- VSrTlS4 (P2_1/m, monoclinic): r²SCAN + SOC valence spin splitting 0.00 meV, valence spin splitting coefficient α 0.00 eV Å, conduction spin splitting 0.00 meV, conduction spin splitting coefficient α 0.00 eV Å
- C18H42B20 (P-1, triclinic): r²SCAN + SOC valence spin splitting 0.00 meV, valence spin splitting coefficient α 0.00 eV Å, conduction spin splitting 0.00 meV, conduction spin splitting coefficient α 0.00 eV Å
- BiNaSe2 (R-3m, rhombohedral): r²SCAN + SOC valence spin splitting 0.00 meV, valence spin splitting coefficient α 0.00 eV Å, conduction spin splitting 0.00 meV, conduction spin splitting coefficient α 0.00 eV Å
- Al2HgTe3S (P1, triclinic): r²SCAN + SOC valence spin splitting 16 meV, valence spin splitting coefficient α 0.54 eV Å, conduction spin splitting 7 meV, conduction spin splitting coefficient α 0.30 eV Å
- Ba3P2O (Pbam, orthorhombic): r²SCAN + SOC valence spin splitting 0.00 meV, valence spin splitting coefficient α 0.00 eV Å, conduction spin splitting 0.00 meV, conduction spin splitting coefficient α 0.00 eV Å
- Cd2MgCs3Cl9 (P-3m1, trigonal): r²SCAN + SOC valence spin splitting 0.00 meV, valence spin splitting coefficient α 0.00 eV Å, conduction spin splitting 0.00 meV, conduction spin splitting coefficient α 0.00 eV Å
- YBaTe2F (P4/mmm, tetragonal): r²SCAN + SOC valence spin splitting 0.00 meV, valence spin splitting coefficient α 0.00 eV Å, conduction spin splitting 0.00 meV, conduction spin splitting coefficient α 0.00 eV Å
- HgUO8Te2 (C2/m, monoclinic): r²SCAN + SOC valence spin splitting 0.00 meV, valence spin splitting coefficient α 0.00 eV Å, conduction spin splitting 0.00 meV, conduction spin splitting coefficient α 0.00 eV Å
- Sc3BiNa4S8 (R-3m, rhombohedral): r²SCAN + SOC valence spin splitting 0.00 meV, valence spin splitting coefficient α 0.00 eV Å, conduction spin splitting 0.00 meV, conduction spin splitting coefficient α 0.00 eV Å
- LiLuC2N4 (Pbcn, orthorhombic): r²SCAN + SOC valence spin splitting 0.00 meV, valence spin splitting coefficient α 0.00 eV Å, conduction spin splitting 0.00 meV, conduction spin splitting coefficient α 0.00 eV Å
- Pb2SrP2 (R-3m, rhombohedral): r²SCAN + SOC valence spin splitting 0.00 meV, valence spin splitting coefficient α 0.00 eV Å, conduction spin splitting 0.00 meV, conduction spin splitting coefficient α 0.00 eV Å
- NaI·2H2O (P-1): r²SCAN + SOC valence spin splitting 0.00 meV, valence spin splitting coefficient α 0.00 eV Å, conduction spin splitting 0.00 meV, conduction spin splitting coefficient α 0.00 eV Å
- In2Au2SeS3 (C2, monoclinic): r²SCAN + SOC valence spin splitting 110 meV, conduction spin splitting 13 meV, conduction spin splitting coefficient α 0.70 eV Å
- WBa5N5 (C2/m, monoclinic): r²SCAN + SOC valence spin splitting 0.00 meV, valence spin splitting coefficient α 0.00 eV Å, conduction spin splitting 0.00 meV, conduction spin splitting coefficient α 0.00 eV Å
- C17H12N2O4 (P-1): r²SCAN + SOC valence spin splitting 0.00 meV, valence spin splitting coefficient α 0.00 eV Å, conduction spin splitting 0.00 meV, conduction spin splitting coefficient α 0.00 eV Å
- UO2(C2O4)·3H2O (P2_1/c, monoclinic): r²SCAN + SOC valence spin splitting 0.00 meV, valence spin splitting coefficient α 0.00 eV Å, conduction spin splitting 0.00 meV, conduction spin splitting coefficient α 0.00 eV Å
- Ga3LiI4 (I4/mmm, tetragonal): r²SCAN + SOC valence spin splitting 0.00 meV, valence spin splitting coefficient α 0.00 eV Å, conduction spin splitting 0.00 meV, conduction spin splitting coefficient α 0.00 eV Å
- TeSe3O (P1, triclinic): r²SCAN + SOC valence spin splitting 16 meV, valence spin splitting coefficient α 0.16 eV Å, conduction spin splitting 44 meV
- BrF5 (Cmc21): r²SCAN + SOC valence spin splitting 5 meV, conduction spin splitting 56 meV, conduction spin splitting coefficient α 0.25 eV Å
- CrB2O6 (Ibam, orthorhombic): r²SCAN + SOC valence spin splitting 0.00 meV, valence spin splitting coefficient α 0.00 eV Å, conduction spin splitting 0.00 meV, conduction spin splitting coefficient α 0.00 eV Å
- InScBr4 (C2/m, monoclinic): r²SCAN + SOC valence spin splitting 0.00 meV, valence spin splitting coefficient α 0.00 eV Å, conduction spin splitting 0.00 meV, conduction spin splitting coefficient α 0.00 eV Å
- W2Ti3O12 (Pbcn, orthorhombic): r²SCAN + SOC valence spin splitting 0.00 meV, valence spin splitting coefficient α 0.00 eV Å, conduction spin splitting 0.00 meV, conduction spin splitting coefficient α 0.00 eV Å
- C4H14Na2O9S4 (Pc, monoclinic): r²SCAN + SOC valence spin splitting 3 meV, conduction spin splitting 3 meV
- BiSrBaAt (R3m, rhombohedral): r²SCAN + SOC valence spin splitting 0.00 meV, conduction spin splitting 2 meV, conduction spin splitting coefficient α 0.14 eV Å